Calculations on LaSiGeTaO8 (I-4m2) (under biaxial strain of +1.5% in the (100) plane) with AM05 yield a computed energy gap of 2.87 eV.

With revPBE, we obtain for Fe3PtNi2 (C2/m) (under biaxial strain of +1% in the (001) plane) a computed energy gap of 0.00 eV.

Calculations on AgCuCl2 (P3m1) (under 2 GPa) with DFT (PBEsol) yield a computed energy gap of 0.28 eV.

With DFT (PBEsol), we obtain for Sr3HfSnO7 (I4mm) (under biaxial strain of +2.25% in the (001) plane) a computed energy gap of 2.82 eV.